Crystal & Space group & Case & Theory & Remark & Result \\
\hline
bixbyite In2O3 & Ia-3 & Sn on In's site next to a vacancy of In, charge -2, on the In site with 6 O at 2.18 Å and the In site with 6 O at 2.13 to 2.23 Å & r2SCAN meta-GGA & such values missed their lab check, which had only other elements & initial-state chemical shift of the In 3d binding energy with respect to the defect-free host, averaged over 2 atoms located 2.9 Å from the center of the defect -0.81 eV; initial-state chemical shift of the In 3d binding energy with respect to the defect-free host, averaged over 2 atoms located 4.4 Å from the center of the defect -1.01 eV; initial-state In 3d BE shift vs. pristine bulk (one atom, 5.0 Å from defect center) -1.01 eV \\
InGaZnO$_4$ (IGZO) & P2/m & Mg$_{\mathrm{Zn}}$–F$_{\mathrm{O}}$, Ga and Zn ordered in rows, charge +1, on the O site with 1 Zn at 1.98 Å and 3 In at 2.15 to 2.17 Å & r2SCAN meta-GGA & such values missed their lab check, which had only other elements & initial-state chemical shift of the In 3d binding energy with respect to the defect-free host, averaged over 3 atoms located 3.0 Å from the center of the defect 0.63 eV; initial-state chemical shift of the Ga 2p binding energy with respect to the defect-free host, averaged over 2 atoms located 3.9 Å from the center of the defect 0.32 eV; initial-state Zn 2p BE shift vs. pristine bulk (one atom, 3.9 Å from defect center) 0.33 eV \\
zincblende indium phosphide & F-43m & P$_{\mathrm{i}}$, charge -1 & r2SCAN meta-GGA & such values missed their lab check, which had only other elements; one k-point can split like atoms by about 0.3 eV & initial-state chemical shift of the In 3d binding energy with respect to the defect-free host, averaged over 2 atoms located 4.7 Å from the center of the defect -0.15 eV; initial-state chemical shift of the In 3d binding energy with respect to the defect-free host, averaged over 2 atoms located 4.8 Å from the center of the defect -0.20 eV \\
CuAu-I ordered InGaAs$_2$ & - & H$_{\mathrm{i}}$–V$_{\mathrm{As}}$, In and Ga in alternate (001) planes (the real alloy is mostly random), charge +2 & r2SCAN meta-GGA & such values missed their lab check, which had only other elements; one k-point can split like atoms by about 0.3 eV & initial-state chemical shift of the In 3d binding energy with respect to the defect-free host, averaged over 2 atoms located 2.2 Å from the center of the defect 0.83 eV; initial-state chemical shift of the Ga 2p binding energy with respect to the defect-free host, averaged over 2 atoms located 3.4 Å from the center of the defect 0.88 eV; initial-state Ga 2p BE shift vs. pristine bulk (one atom, 4.6 Å from defect center) 0.25 eV \\